[r²SCAN+rVV10//rev-vdW-DF2] CH3OH* dissociation to CH2OH* and H* on the PhEt-covered Mo(321) surface (1.2 PhEt/nm²), 1.67 nm² cell, PhEt: ethylbenzene (remark: the same calculation in rev-vdW-DF2 missed its lab check on clean surfaces' barriers): forward barrier E_a,fwd, referenced to the adsorbed reactant = 0.65 eV, activation barrier for the back reaction starting from separately adsorbed products = 1.49 eV
[RPBE] Ge, (F(i) + F(i)) complex, at the measured lattice, charge 0, C2h symmetry, local vibrational mode: the 2nd highest of 4, shared by the defect's F and F (remark: the cell may be too small): harmonic frequency calculated in the 64-atom host supercell with one k-point = 367 cm^-1